Compound; System; Theory; Quadrupole coupling eQVzz/h of ⁷³Ge [MHz]; Net spin on the atom (in its Voronoi cell) [electrons]
argutite (GeO2); Os replacing Ge, charge 0, spin 1, about D2h symmetry, nucleus: Ge with 6 O at 1.86 to 1.91 Å, 3.46 Å from the atom with the most spin, mean of 4 alike; PBEsol on HSE06 geometries; 16.0; 0.005